NaLiB4O7 (Fdd2): calculated and measured properties

Density. Calculations give 2.57 g/cm³ with r²SCAN. Experiment gives 2.563 g/cm³ (calculated from X-ray cell, X-ray diffraction).